a (11-20)-oriented BaPtSb surface (P-6m2) (6.8 Å film) was studied in GGA-PBE, where its DOS near E_F (about ±0.2 eV) equals 0.939 states/eV per atom. sodium bismuth disulfide (I4₁/amd) was studied in GGA-PBE, where its formation enthalpy equals -0.72 eV/atom. Within GGA-PBE, a (010)-oriented ordered GeS₀.₂Te₀.₈ surface (Cm) (6.2 Å film) is found to have a surface energy γ of 0.31 J/m^2. Within DFT-LDA, Sn₂PtS₆ (P-3m1) is found to have a computed largest gap near E_F of 0.457 eV and a computed energy gap between occupied and unoccupied states of 0.457 eV. Within r²SCAN, NaLiPtH₄ (I-4m2) is found to have a transverse acoustic velocity v_T in polycrystalline form of 1.692 km s⁻¹ and a Debye temperature Θ_D from the average sound velocity of 250.9 K. a (10-10)-oriented hexagonal PtPb surface (11.4 Å film) was studied in GGA-PBE, where its average nearest-neighbor distance equals 2.802 Å, its slab thickness between the outermost nuclei equals 9.910 Å and its minimum atomic pair distance r_min equals 2.740 Å. a (11-20)-oriented Ag₃Al₄ surface (R3m) (7.3 Å film) was studied in GGA-PBEsol, where its average nearest-neighbor distance equals 2.690 Å, its slab thickness between the outermost nuclei equals 5.758 Å and its minimum atomic pair distance r_min equals 2.655 Å. A W-for-Ti substitution in BeTiNi₂ (P4/mmm) (25% W) was studied in TPSS, where its DOS near E_F (about ±0.4 eV) equals 0.608 states/eV per atom. Within GGA-PBEsol, ordered Ga₀.₄In₀.₆As (R3m) is found to have an average volume per atom of 26.0 A^3/atom. Ga2TaNbO8 (I-42d) was studied in r²SCAN, where its effective mass of electrons equals 0.60 m0. A N-for-C substitution in beta-carborundum (1 in 27) was studied in SCAN (remark: doubtful), where its net spin magnetisation per cell equals 0.000 μB and its maximum site-projected spin moment equals 0.000 μB. Within DFT-LDA, a neutral Al-site vacancy (site 6 of 7) in ordered Ga₀.₁₂₅Al₀.₈₇₅N (Cm) (32-atom cell, from the pure elements) is found to have a formation energy of 9.94 eV. Within GGA-PBE, a thin film exposing the (100) face of NbMo₅ (about 8 Å thick ({111} on the underlying cubic axes), with Ta for the outermost Mo) is found to have an average nearest-neighbor distance of 2.639 Å, a geometric thickness (center to center of the outermost atoms) of 6.966 Å and a first-neighbor distance from a substitutional site to the film's host atoms of 2.570 Å. Within r²SCAN, L12 LaPb₃ (Pm-3m) is found to have a DOS near E_F (about ±0.4 eV) of 0.548 states/eV per atom. Within PW91, a (100)-oriented hafnium(IV) oxide surface (Pca2₁) (5.3 Å film) (remark: doubtful: it includes the strain energy of another functional's geometry) is found to have a surface energy γ of 1.17 J/m^2. Rb₂N₂O₃Se₂S (Pm) was studied in GGA-PBEsol, where its average S nearest-neighbor distance equals 1.714 Å and its average Se nearest-neighbor distance equals 1.895 Å. A neutral Si-on-Co antisite defect in fluorite-type cobalt disilicide (Fm-3m) (24-atom cell, Si-rich) was studied in DFT-LDA, where its formation energy equals 0.75 eV. Within GGA-PBEsol, an As-for-Ge substitution in ordered TiSi₀.₅Ge₀.₅ (P-6m2) (12.5% As) is found to have a lattice parameter a of 3.484 Å, a unit-cell edge length c of 6.434 Å, an avg. dopant–NN distance (6 neighbors) of 2.572 Å and a relative variation of the volume per atom of -0.048 %. The (100) surface of PtCoAl (I4mm) (4.1 Å film) was studied in DFT-LDA, where its DOS near E_F (about ±0.2 eV) equals 1.126 states/eV per atom, its spin polarization around the Fermi energy equals -54.57 % and its maximum site-projected spin moment equals 1.715 μB. Within r²SCAN, a (100) film of AlCu (about 9 Å thick) is found to have a DOS near E_F (about ±0.2 eV) of 0.326 states/eV per atom. Within PBE+D3(BJ), NaLiAg₆I₈ (F-43m) is found to have an effective mass of electrons of 0.22 m0. N substituting for O (2-fold site) in CrZrO3 (Pnma) (8.33% N) was studied in HSE (remark: not the ground state), where its computed largest gap near E_F equals 1.115 eV, its computed energy gap between occupied and unoccupied states equals 0.518 eV, its net spin magnetisation per cell equals 15 μB and its maximum site-projected spin moment equals 3.684 μB. Within GGA-PBE, a neutral As-site vacancy (site 4 of 4) in GaAl₂BAs₄ (Pm) (32-atom cell) is found to have a net spin magnetisation per cell of 0.922 μB and a maximum site-projected spin moment of 0.123 μB. Within MACE-MPA-0+D3(BJ) (machine-learned potential), Cu₂WS₂Se₂ (Fmm2) (remark: without LO-TO splitting) is found to have a highest Γ-point phonon frequency of 403 cm^-1. The (001) surface of KSbSe2 (P2/c) (12.5 Å film) was studied in GGA-PBE, where its surface energy γ equals 0.12 J/m^2. Within r2SCAN+D3(BJ), GaNbS2Se2 (Pm) is found to have an average volume per atom of 22.5 A^3/atom. Within GGA-PBEsol, Hf₆ZrSnO₁₆ (Amm2) is found to have a harmonic mean of the directional hole effective masses of 1.399 m0. a (100)-oriented K₂MgCl₄ surface (I4/mmm) (7.4 Å film) was studied in GGA-PBEsol, where its average nearest-neighbor distance equals 2.629 Å, its slab thickness between the outermost nuclei equals 5.448 Å and its minimum atomic pair distance r_min equals 2.407 Å. Within GGA-PBE, a (110)-oriented cadmium(II) telluride surface (11.7 Å film) is found to have a surface energy γ of 0.21 J/m^2. A Fe-for-Ga substitution in gallium monoarsenide (P3m1) (1 in 18) was studied in GGA-PBEsol (remark: doubtful: the moment doesn't fit the electron count, so bands are partly filled on this k-mesh), where its net spin magnetisation per cell equals 3.789 μB and its maximum site-projected spin moment equals 2.843 μB. Within GGA-PBE, the (10-10) surface of Zn2SSe (P63mc) (6.8 Å film) is found to have an average nearest-neighbor distance of 2.310 Å, a slab thickness between the outermost nuclei of 6.386 Å and a minimum atomic pair distance r_min of 2.271 Å. Within GGA-PBE, CsSrI3 (P1) is found to have a formation enthalpy of -1.78 eV/atom.